AgIrO3 [F-43m] was studied in r2SCAN meta-GGA, where its ΔH_f equals -0.6 eV per atom.

Within r2SCAN+rVV10, tantalum(IV) selenide (TaSe2) [P-62c] is found to have a ΔH_f of -0.9 eV per atom.

AgCuGa2Te2Se2 [C2] was studied in r2SCAN+rVV10, where its ΔH_f equals -0.4 eV per atom.

LiGdMg10Se12 [P3m1] was studied in r2SCAN meta-GGA, where its ΔH_f equals -1.4 eV per atom.

Within DFT (PBEsol), Ag2AuSn [Pmmn] is found to have a ΔH_f of -0.1 eV per atom.

Within DFT (PBEsol), Th3SiC [Cmcm] is found to have a ΔH_f of -0.4 eV per atom.

Within r2SCAN+U, NaSr7Cu4(AsO4)7(SO4) [Pm] is found to have a ΔH_f of -2.1 eV per atom.

Within r2SCAN meta-GGA, ZrTiN2 [R-3m] is found to have a ΔH_f of -1.9 eV per atom.